{"compound": "adsorbed CH3 on alpha-cristobalite SiO2(101), 4.9 single SiOH/nm²", "system": "molecular adsorption, coverage 0.61 nm⁻²", "method": "r²SCAN+rVV10", "deformation energy of the surface [eV]": 0.04, "energy cost of distorting the adsorbate from its free geometry to its adsorbed geometry [eV]": 0.01, "adsorbate-surface interaction energy E_int at the adsorbed geometry [eV]": -0.28, "dispersion component of the adsorption energy from the nonlocal correlation functional [eV]": -0.08, "ΔZPE of adsorption [eV]": 0.05, "largest harmonic wavenumber of the adsorbed species [cm⁻¹]": 3281}
{"compound": "HfCp2Cl2 adsorbed on hydroxylated monoclinic HfO2(-111), with 2.3 terminal OH and 2.3 bridging OH per nm²", "system": "molecular adsorption, coverage 0.76 nm⁻²", "method": "r²SCAN+rVV10", "deformation energy of the surface [eV]": 1.21, "energy cost of distorting the adsorbate from its free geometry to its adsorbed geometry [eV]": 1.65, "adsorbate-surface interaction energy E_int at the adsorbed geometry [eV]": -4.48, "dispersion component of the adsorption energy from the nonlocal correlation functional [eV]": -0.71}
{"compound": "HF adsorbed on chlorinated α-Al2O3(0001), with 5.1 terminal Cl and 5.1 bridging OH per nm²", "system": "molecular adsorption, coverage 0.73 nm⁻²", "method": "r²SCAN+rVV10", "deformation energy of the surface [eV]": 0.19, "energy cost of distorting the adsorbate from its free geometry to its adsorbed geometry [eV]": 0.02, "adsorbate-surface interaction energy E_int at the adsorbed geometry [eV]": -0.73, "dispersion component of the adsorption energy from the nonlocal correlation functional [eV]": -0.11, "ΔZPE of adsorption [eV]": 0.07, "largest harmonic wavenumber of the adsorbed species [cm⁻¹]": 3453}
{"compound": "AlMe2(OiPr) adsorbed on Si(111), with one H on each top Si atom", "system": "coverage 0.87 per nm², intact", "method": "r²SCAN+rVV10", "deformation energy of the surface [eV]": 0.01, "energy cost of distorting the adsorbate from its free geometry to its adsorbed geometry [eV]": 0.07, "adsorbate-surface interaction energy E_int at the adsorbed geometry [eV]": -0.54, "dispersion component of the adsorption energy from the nonlocal correlation functional [eV]": -0.36}
{"compound": "HfCp(NMe2)3 adsorbed on TiN(111), with a full layer of O in the places of the next N, and H on one O in three", "system": "coverage 0.62 per nm², intact", "method": "r²SCAN+rVV10", "remark": "an idealized termination; at best metastable, as a reacted form is lower in r2SCAN+rVV10", "deformation energy of the surface [eV]": 0.01, "energy cost of distorting the adsorbate from its free geometry to its adsorbed geometry [eV]": 0.05, "adsorbate-surface interaction energy E_int at the adsorbed geometry [eV]": -1.06, "dispersion component of the adsorption energy from the nonlocal correlation functional [eV]": -0.66}